{"compound": "the reaction CH3C(C)CCCH3* → 2 CH3CC* on Ru(10-11)", "method": "optB88-vdW//rev-vdW-DF2", "remark": "the same calculation in rev-vdW-DF2 missed its lab check", "energy barrier for the surface reaction from the adsorbed initial state [eV]": 0.87}